Simulation summary

Q: What does HSE06 give for CaMoF6 (Fm-3m, no. 225)?
A: The theoretical band gap is 2.2 eV.